Simulation summary

Formula, Symmetry, System, Method, Remark, Result
Ti(CH₃)Cl₃* + H* → Ti(CH₃)Cl₂* + HCl* on the Si-terminated C49-TiSi₂(021) surface (lattice parameters a < c < b), -, -, r2SCAN+rVV10//rev-vdW-DF2, "this method puts whole depositions too far uphill; an adsorbed state has a lower form, perhaps behind a barrier; the surface itself rearranges", "surface reaction energy ΔE, each adsorbate in its own cell 0.26 eV"
amorphous InGaO_x (In/Ga = 2/1), -, "13 O atoms (those within 4 Å of the defect) at interstitial H (charge -1; as H on metal; nearest metals In at 1.8 Å, Ga at 2.5 Å, Ga at 2.8 Å, Ga at 2.9 Å and Ga at 3.0 Å)", r2SCAN, "not checked against measurements; a learned potential made the glass; usually not the lowest form at this charge; includes a lasting rearrangement of the glass; without the cell's charged background, about 0.2 eV higher per unit of positive charge", "mean O 1s ΔBE (initial state, same atoms, defective minus defect-free) 0.12 eV"
reaction AlH(CH3)2* → AlH(CH3)* + CH3* on Al-terminated RuAl(100) precovered with 2.5 acac per nm², -, "1.61 nm² cell, acac: acetylacetonate", r2SCAN+rVV10//rev-vdW-DF2, "the same calculation in rev-vdW-DF2 missed its lab check on clean surfaces' barriers; the layer rearranges into a higher form than its reference, and a lower one may exist", reaction barrier measured from the adsorbed reactant 1.31 eV; activation energy of the reverse reaction from the separately adsorbed products 1.97 eV; saddle-point energy with respect to the gaseous reactant -0.64 eV
GaN (gallium(III) nitride), -, "rhenium incorporated on the gallium sublattice (Re_Ga), charge +2, spin 1, about C3v symmetry, nucleus: Ga with 4 N at 1.93 to 2.03 Å, 3.27 Å from the atom with the most spin, mean of 3 alike", PBEsol on HSE06 geometries, the isotropic part lacks core polarization, ⁶⁹Ga isotropic hyperfine coupling 37.6 MHz; anisotropic part (A∥ − a_iso)/2 of the ⁶⁹Ga hyperfine interaction 3.50 MHz
reaction Co(acac)2* → Co(CH3C(O)CHC(CH2)O)(acac)* + H* on Si-terminated CoSi2(111) precovered with 5.4 Cl per nm², -, "1.49 nm² cell, acac: acetylacetonate", harmonic transition-state theory on RPBE//rev-vdW-DF2, "may be too fast, as any rise to the separated fragments isn't counted", "log10 of the forward rate constant in s⁻¹ at 200 °C -0.6; log10 of the forward rate constant in s⁻¹ at 300 °C 1.5; log10 of the forward rate constant in s⁻¹ at 400 °C 2.9; log10 of the reactive sticking coefficient at 300 °C, neglecting site blocking by the layer -18.5"
amorphous InGaO_x (In/Ga = 3/1), -, "In atom (bonded to 5 O; 3.99 Å from the defect) at interstitial H (charge -1; as H on metal; nearest metals In at 2.0 Å, In at 2.1 Å, In at 2.1 Å, In at 2.4 Å and In at 4.0 Å)", LAK on r2SCAN geometries, "such values missed their lab check, which had only other elements; a learned potential made the glass; usually not the lowest form at this charge", ¹¹⁵In C_Q -188 MHz
bare GaAs(110), -, "Cl atom (bonded to Ga of the surface) of the adsorbed product of the step TiCl4 → TiCl3* + Cl*, coverage 0.74 per nm²", r2SCAN ΔSCF on r2SCAN+rVV10 geometries, not checked against measurements; the product may have lower forms, Cl 2p3/2 core-level shift (CLS) from the line of Cl bound to Ti in gas-phase TiCl₄ -3.17 eV; initial-state component of the Cl 2p3/2 binding energy shift with respect to Cl bound to Ti in gaseous TiCl₄ -1.54 eV; final-state contribution to the Cl 2p3/2 core-level shift relative to Cl bonded to Ti in gas-phase TiCl₄ -1.63 eV
theta-Al2O3, C2/m, "Si on Al's site, on the Al site with 4 O neighbours at a mean 1.77 Å, net spin 1 μB at charge 0 and 0 μB at charge -1", HSE06, one charge is never the lowest (negative U); from an extrapolated curve; such values missed their lab check, "E_rel (q = -1, from the q = 0 geometry) 1.60 eV; Huang–Rhys factor in charge state -1, starting from the geometry of charge state 0 21"
HfSiO₄ in non-crystalline form, -, "reaction Si-O + CH3OH → Si-OCH3 + H-O of one molecule with one Si-O bond, at one 1.63 Å bond picked as typical, with the attacked Si bonded to 4 O, and the leaving O to 1 Si and 1 Hf at an angle of 137° to the bond", r2SCAN+rVV10, "barely checked against measurements; a learned potential made the glass; other bonds change too; probably about 0.2 eV too low, to judge by coupled cluster on molecules; the search is unsure in glasses with a metal; the highest of 2 saddles; the attacked bond doesn't fully break; a higher saddle may lie on the way", E(TS) − E(free molecule) − E(empty glass) 1.98 eV
Si (silicon), #227, "(111) cleavage with Ge replacing Si atoms at the fracture plane, 3.9 Ge per nm² or 1 per 2 primitive cells of the plane, neutral cell, cut between atomic planes 2.36 Å apart", r2SCAN, on a k-mesh that may miss the band edges, computed Eg in the large-separation limit of rigid cleavage 0.37 eV
"Sb-doped Si₃Ge (P-4m2, 1.04% of Si sites substituted, 3.8×10²⁰ cm⁻³)", -, "ordered alloy, periodic array of neutral dopants, site beside 2 Si and 2 Ge, at the undoped r2SCAN lattice, site symmetry mm2, no spin-orbit coupling", LAK on r2SCAN geometries, "the same calculation in HSE06 missed its lab check; another form is close in energy, and other methods may prefer it", computed Eg(charged) − Eg(neutral) for the undoped host with as many extra electrons in jellium 0.003 eV
InGaZnO₄ (IGZO), #10, "nitrogen incorporated on the oxygen sublattice paired with nitrogen incorporated on the oxygen sublattice (N_O–N_O), Ga and Zn ordered in rows, charge +2, spin 1, on the O site with 2 Ga and 2 Zn at a mean 1.99 Å and the O site with 3 In and 1 Zn at a mean 2.12 Å, about C1 symmetry, nucleus: Zn with 3 O at 1.89 to 2.02 Å and 2 N at 2.01 to 2.19 Å, 2.01 Å from the atom with the most spin", PBEsol on HSE06 geometries, the ground state is unsure; the isotropic part lacks core polarization, ⁶⁷Zn Fermi contact parameter a -6.05 MHz; Zn-67 anisotropic HFCC A_dip (A∥ = A_iso + 2A_dip) 3.22 MHz
a shorted capacitor of wurtzite Ga0.67Sc0.33N (0001) between N-ended VN(111) electrodes, -, "8 cation planes thick, ordered alloy with zigzag chains of the rarer cation, rock-salt VN strained to fit the film, abrupt single-domain model, planes counted from the interface that the polarization points away from", r2SCAN+rVV10, not checked against measurements; an electrode reconstructed, "avg. cation Bader charge, cation plane no. 7 1.70 e; avg. cation Bader charge, cation plane no. 8 1.72 e"
reaction Ru(dmpd)2* → Ru(CH3C(CH2)CHC(CH2)CH2)(dmpd)* + H* on Ru(10-15) precovered with 1.2 dmpd per nm², -, "1.69 nm² cell, dmpd: 2,4-dimethylpentadienyl", harmonic transition-state theory on optB88-vdW//rev-vdW-DF2, "the same calculation in rev-vdW-DF2 missed its lab check on clean surfaces' barriers; may be too fast, as any rise to the separated fragments isn't counted", "log10 of the reactive sticking coefficient at 300 °C, neglecting site blocking by the layer 0.0"
amorphous 1:4:1 indium-gallium-zinc oxide, -, "O atom (bonded to 2 Ga and 1 Zn; 3.18 Å from the defect) at an O vacancy holding two H (charge +2; as one H on metal and a hydroxyl; the missing O was bonded to 3 Ga; nearest metals Ga at 1.5 Å, Zn at 2.9 Å, Ga at 3.0 Å, Ga at 3.0 Å and Ga at 3.0 Å)", r2SCAN, such values missed their lab check; a learned potential made the glass; includes a lasting rearrangement of the glass, C_Q(¹⁷O) 5.20 MHz; electric field gradient asymmetry parameter 0.53
InP (indium(III) phosphide), -, "beryllium incorporated on the indium sublattice paired with oxygen incorporated on the phosphorus sublattice (Be_In–O_P), charge 0, atom: In with 1 O at 2.18 Å and 3 P at 2.56 to 2.58 Å, 2.2 Å from the defect", HSE06 ΔSCF on r2SCAN geometries, "such values missed their lab check, which had only other elements; one k-point can split like atoms by about 0.3 eV", "EB(In 3d) − EB(In 3d, perfect crystal) 0.26 eV"